Calculated properties

Si-for-Al substitution at the Σ5 (210)[001] symmetric tilt grain boundary in RuAl of CsCl type, one solute atom per 1.19 nm² by r2SCAN meta-GGA (remark: not checked against measurements) -> segregation energy from a substitutional site in bulk RuAl (negative if bound) (most stable site) -0.39 eV